First-principles data

compound	symmetry	system	method	remark	result
Zn/W co-substituted Pca2₁ Hf0.5Zr0.5O2 (Zn on 6.25% of cation sites, W on 6.25% of cation sites)	-	no applied stress, Hf14Zr14Zn2W2O64 quasirandom supercell (one configuration), homogeneous reversal via polar-spacer layer interchange	r²SCAN+rVV10	this method missed its lab check; another path to the same state is lower; real films switch at far lower fields	forward intrinsic coercive field (maximum-slope estimate from the switching path) 12.7 MV/cm; intrinsic coercive field for backward switching, from the steepest slope of the energy path 11.4 MV/cm
(100) surface of Si0.5Ge0.5, reconstructed p(2×2) with buckled dimers and initially bare, after adsorbing 6.5 H per square nanometre	-	1.23 nm² surface cell	HSE06//r²SCAN+rVV10	one random arrangement of the alloy; r2SCAN+rVV10 missed its lab check on level shifts	ΔV_vac relative to the unmodified surface, referenced to the bulk-like potential in the slab interior -0.27 eV
Si DB backed by three Si atoms near the Si(001)/HfO2 interface	-	0.7 Å into the Si from interface 2, the lower (001) face of Si against HfO2, total charge 0, reaction: Si• + HF → Si-F + H	DFT (r2SCAN)	one path at one site in one model; the released atom ends up bonded, not free; more than one step, with one saddle converged; the reactants have a lower arrangement; a carrier stays in the bands, so the reacting atoms have another charge; not checked against measurements	activation energy of the forward reaction 0.14 eV
H/Ge(111) at a coverage of one H on every top-layer Ge atom	-	etch step (*Ge)Si(OH)3 + H2O(g) → *GeH + Si(OH)4(g) (H2O breaking the last Si-Ge back bond), 1.25 nm² surface cell	r²SCAN+rVV10	its k-points omit Γ, so the gap may be too wide	position of the slab's lowest empty electronic level after the step and loss of any gaseous product (vacuum level set to zero) -3.20 eV
a-InGaO (In:Ga = 2:1)	-	11 non-hydroxyl O atoms (those within 4 Å of the defect) at interstitial H (charge -1; as a hydroxyl; nearest metals Ga at 2.5 Å, In at 2.5 Å, In at 2.9 Å, In at 2.9 Å and Ga at 2.9 Å)	DFT (r2SCAN)	not checked against measurements; a learned potential made the glass; metals trap two of the electrons, and in HSE06 such forms are almost never as stable as charge +1; includes a lasting rearrangement of the glass; without the cell's charged background, about 0.2 eV higher per unit of positive charge	mean initial-state O 1s core-level shift (CLS) in binding energy vs. the same atoms without the defect -0.01 eV
slab model of the orthorhombic Pca21 ZrO2 (001) surface (free-standing, 6 cation layers)	-	P ∥ c, 1×2 supercell of area 53 Å², 2 OH⁻/H⁺ adsorbate pairs on the +/− polar faces, 2 La on Zr sites plus 1 V_O, dopants in the first cation layer at the − face	PBEsol on r²SCAN+rVV10 geometries	the same calculation in r2SCAN+rVV10 missed its lab check; the doped film is only metastable with the dopants in the middle; includes a rearrangement of a face with the dopants in the middle	energy of segregation from the slab's innermost layers (negative when energetically favourable) -0.682 eV per La
monoclinic HfO2	P21/c	S on O's site next to Si on Hf's site, charge +1, spin 1/2, on the O site with 4 Hf at a mean 2.20 Å, about C1 symmetry, nucleus: S with 1 Si at 2.18 Å, 1 O at 2.35 Å and 3 Hf at 2.57 to 2.76 Å, part of the defect and with the most spin	hybrid DFT (HSE06)	this charge is never the stable one	Voronoi spin population of the atom 0.488 electrons; PAW-sphere s spin population of the atom 0.014 electrons; net p-electron spin within the atom's projector augmented-wave sphere 0.318 electrons; d-orbital spin population in the atom's PAW sphere 0.004 electrons
titanium(III) nitride (TiN)	Fm-3m	one C atom captured by the Ti monovacancy	PBEsol on rescaled r²SCAN geometries	not checked against measurements	common logarithm of the vacancy content per matrix atom that puts half of the C in C–vacancy complexes at 100 °C -17.1; common logarithm of the vacancy content per matrix atom that puts half of the C in C–vacancy complexes at 400 °C -9.5; common logarithm of the vacancy content per matrix atom that puts half of the C in C–vacancy complexes at 800 °C -5.9